DFT results

TiMo5RuAg in Pmm2 by LDA → DOS near E_F (about ±0.2 eV) 0.968 states/eV per atom
MgRh2O6 in P-31m by rev-vdW-DF2 → DOS near E_F (about ±0.2 eV) 0.880 states/eV per atom
TaAu in Cmcm by HSE06 → DOS near E_F (about ±0.2 eV) 0.589 states/eV per atom, average electron speed at the Fermi level 5.068 10⁵ m/s, arithmetic mean of the Voigt and Reuss shear moduli 51.47 GPa, Young's modulus (Voigt–Reuss–Hill average) 142.1 GPa, isotropic Poisson ratio (VRH) 0.380, aggregate compressional wave velocity V_P 3.844 km/s
TiPt8 in I4/mmm by r2SCAN+SOC → DOS near E_F (about ±0.2 eV) 0.894 states/eV per atom
HgSn3Te3Se in Amm2 by r2SCAN → DOS near E_F (about ±0.2 eV) 0.058 states/eV per atom
MgGe2 in R-3m by PBEsol → DOS near E_F (about ±0.2 eV) 0.266 states/eV per atom, average electron speed at the Fermi level 7.901 10⁵ m/s, free-carrier plasma energy averaged over all directions 4.891 eV, in-plane Drude plasma frequency 4.175 eV, intraband plasma frequency ω_p (E ∥ c) 6.074 eV, orientation-averaged ρλ product 17.79 10⁻¹⁶ Ω m²
LaNi3Zn2 in Cmmm by SG4 → DOS near E_F (about ±0.2 eV) 0.631 states/eV per atom
D022 TiAl3 by WC → DOS near E_F (about ±0.2 eV) 0.438 states/eV per atom, average electron speed at the Fermi level 4.610 10⁵ m/s
In2SnSTe2 in P3m1 by SOGGA11 → DOS near E_F (about ±0.2 eV) 0.437 states/eV per atom
D019 Ni3Sn, [1-100] axis strained uniaxially by +2.4% by r2SCAN+SOC → DOS near E_F (about ±0.2 eV) 0.593 states/eV per atom, strain energy 4.796 meV atom⁻¹, applied uniaxial stress (σ > 0 for tension) 4.862 GPa
ordered GaP0.25Sb0.75 in R3m, using the Ga4PAs3 cell parameters by PBEsol → DOS near E_F (about ±0.2 eV) 0.058 states/eV per atom
Au2Si in Cmcm by LDA → DOS near E_F (about ±0.2 eV) 0.206 states/eV per atom